r²SCAN with HSE06 band edges gives Nb on Si's site in Be2Si2AsP3 [C2] a (+/0) defect level above the top of the valence band of 0.64 eV, a (+/0) defect level below the bottom of the conduction band of 1.04 eV, a (0/-) defect level above the top of the valence band of 1.46 eV and a (0/-) defect level below the bottom of the conduction band of 0.22 eV.
hybrid DFT (HSE06) gives the complex formed by F in an interstitial position and a substitutional F impurity at the C site (F(i)–F(C)) in 4H-silicon carbide [P6_3mc, #186] a pair binding energy ((F(C)-F(i))[2+] formed from F(C)[3+] + F(i)[-], positive = bound) of 4.97 eV, a pair binding energy ((F(C)-F(i))[+] formed from F(C)[2+] + F(i)[-], positive = bound) of 3.90 eV and a pair binding energy ((F(C)-F(i))[0] formed from F(C)[+] + F(i)[-], positive = bound) of 2.20 eV.